Calculated properties

Ni(001) on ZnTiO3(10−14) (ilmenite structure) by r2SCAN+rVV10 (remark: this method failed a lab check: a work of adhesion's change between two substrates) → work of separation 1.86 J/m², work of adhesion (at most twice the metal's surface energy) 1.86 J/m², contact angle 111 degrees
P6322 Ni3N(10-11) on Fmmm Rb2P3(111) by r2SCAN+rVV10 with HSE06 band edges (remark: this method failed a lab check: a barrier's change between two metals on one substrate) → electron barrier 0.258 eV, hole barrier 1.10 eV
RbNdO2(10-14)/Ag2BaSnSe4(001) stack by r2SCAN+rVV10 → work of separation 0.328 J/m², shortest distance across 3.28 Å, interface dipole -0.784 eV
P6/mmm MgB2(10-11) on Cmcm VB(010) by r2SCAN+rVV10 → work of separation 4.36 J/m², shortest distance across 1.80 Å, contact potential -0.364 eV
SiO$_{2}$(101) (P4$_{1}$2$_{1}$2) on tetragonal AgAlS$_{2}$(110) by r2SCAN+rVV10 with HSE06 band edges → valence offset (film less substrate) -3.11 eV, conduction offset (film less substrate) 1.25 eV
cubic GeTe(111) grown on InSe(0001) (P6$_{3}$/mmc) by r2SCAN+rVV10 → work of separation 0.340 J/m², shortest distance across 3.32 Å, interface dipole -0.0664 eV
cubic Pt(100) grown on rhombohedral Ti$_{8}$C$_{5}$(01-12) by r2SCAN+rVV10 → work of separation 4.77 J/m², shortest distance across 2.09 Å, contact potential 2.14 eV
In$_{x}$Ga$_{1-x}$As (x = 0.1875)/In$_{x}$Al$_{1-x}$P (x = 0.6875) heterojunction, coherently strained to (001)-oriented InP by HSE06+SOC → electron barrier from the first layer into the second 0.630 eV, hole barrier from the first layer into the second 0.578 eV, calculated first layer's gap 0.626 eV, calculated second layer's gap 1.83 eV
cubic Cu(111) grown on orthorhombic Si$_{2}$N$_{2}$O(010), coincidence cell 2 by r2SCAN+rVV10 (remark: this method failed a lab check: work of separation) → work of separation 1.74 J/m²
cubic NbN(100) grown on rhombohedral AgScO$_{2}$(01-12) by r2SCAN+rVV10 → shortest distance across 2.02 Å, interface dipole -0.966 eV
rhombohedral KErS$_{2}$(10-14) grown on tetragonal BaTiO$_{3}$(210) by r2SCAN+rVV10 → work of separation 1.47 J/m², shortest distance across 2.23 Å, interface dipole -0.0485 eV
rhombohedral TlSbTe$_{2}$(10-14) grown on cubic BaSnO$_{3}$(100) by r2SCAN+rVV10 → work of separation 0.722 J/m², shortest distance across 2.16 Å, interface dipole 0.106 eV